At the r²SCAN level, a substitutional Li impurity at the Ga site adjacent to a substitutional Ti impurity at the Ga site in monoclinic Ga2O3 (charge -1, on the Ga site with 6 O at 1.94 to 2.07 Å, atom: Li with 6 O at 1.96 to 2.33 Å, part of the defect) shows a QTAIM atomic charge of Li in the ground state of 0.87 e.
According to r²SCAN, a substitutional Li impurity at the Mo site in orthorhombic Mo2C in Pbcn has a Bader charge on Li of 0.86 e, an atomic magnetic moment of lithium of 0 μ_B, an Ω_rel of -1.8 Å3 and a minimum Li-C distance of 2.09 Å.
According to r²SCAN, a substitutional B impurity at the Ga site adjacent to an interstitial Li atom in wurtzite GaN in P63mc (charge +1, atom: Li with 5 N at 1.87 to 2.29 Å, 1 B at 2.11 Å and 5 Ga at 2.25 to 2.54 Å, part of the defect) has a QTAIM atomic charge of Li in the ground state of 0.81 e.
According to r²SCAN, Li on Mo's site in Mo3Al in Pm-3n has a Bader charge on Li of 0.83 e, an atomic magnetic moment of lithium of 0 μ_B, an Ω_rel of -0.6 Å3, a minimum Li-Mo distance of 2.50 Å and a minimum Li-Al distance of 2.71 Å.
At the r²SCAN level, a substitutional Li impurity at the Pd site in hexagonal Pd2Si in P-62m (most stable of the symmetry-inequivalent sites) shows a Bader charge on Li of 0.87 e, an atomic magnetic moment of lithium of 0 μ_B, an Ω_rel of 0.5 Å3, a minimum Li-Si distance of 2.68 Å and a minimum Li-Pd distance of 2.75 Å.